DFT results

Calculations on monoclinic Nd2Ti2O7 (P21) with DFT (r2SCAN) yield a mh* (9° from c*) of 2.0 mₑ, an effective mass of holes at 9° to the a-axis of 3.1 mₑ and a hole eff. mass (b direction) of 6.0 mₑ.
With r2SCAN+rVV10, we obtain for Sb8Se3S9 (P-1) a hole effective mass at 10° from the b axis of 0.94 mₑ, an a-axis hole mass mh,a of 1.3 mₑ and a mh* (10° from c*) of 3.0 mₑ.
Calculations on orthorhombic YMn2O5 (Pbam) with r2SCAN+U yield a hole effective mass along the c axis of 4.3 mₑ and an a-axis hole mass mh,a of 4.3 mₑ.
With DFT (r2SCAN), we obtain for tetragonal SrAl4Sb2O12 (I4/m) a mh (∥ ab) of 1.8 mₑ and a hole effective mass along the c axis of 2.4 mₑ.